Computed values

With r2SCAN+rVV10//rev-vdW-DF2, we obtain for CH3C* on Al/Cu-terminated θ-CuAl2(101) (1.41 nm² cell) (remark: not checked against measurements) an integral formation energy per adsorbate at 0.7 nm⁻², CH4(g)/H2(g) references of 2.66 eV. With optB88-vdW//rev-vdW-DF2, we obtain for HCOO/Ir(100) (1.19 nm² cell) a Ē_f per adsorbate (θ = 0.8 nm⁻², zero of energy: H2O(g), CH4(g), H2(g)) of 0.84 eV, a Ē_f per adsorbate (θ = 2.5 nm⁻², zero of energy: H2O(g), CH4(g), H2(g)) of 0.81 eV, a Ē_f per adsorbate (θ = 3.4 nm⁻², zero of energy: H2O(g), CH4(g), H2(g)) of 0.79 eV, a Ē_f per adsorbate (θ = 5.0 nm⁻², zero of energy: H2O(g), CH4(g), H2(g)) of 0.79 eV, a Ē_f per adsorbate (θ = 6.7 nm⁻², zero of energy: H2O(g), CH4(g), H2(g)) of 0.78 eV and a Ē_f per adsorbate (θ = 7.6 nm⁻², zero of energy: H2O(g), CH4(g), H2(g)) of 1.00 eV. With r2SCAN+rVV10//rev-vdW-DF2, we obtain for an adlayer of NiCp on Al-terminated NiAl(100) (1.49 nm² cell) (remark: not checked against measurements; a forced packing, past saturation) an E_form per adsorbate (mean, 5.4 nm⁻², reference states Ni(s), CH4(g), H2(g)) of 5.81 eV. Calculations on an adlayer of atomic Ni on Ni/Si-terminated NiSi(010) (axes b < a < c) (1.16 nm² cell) with RPBE//rev-vdW-DF2 (remark: not checked against measurements) yield an integral formation energy per adsorbate at 0.9 nm⁻², Ni(s) reference of -0.46 eV.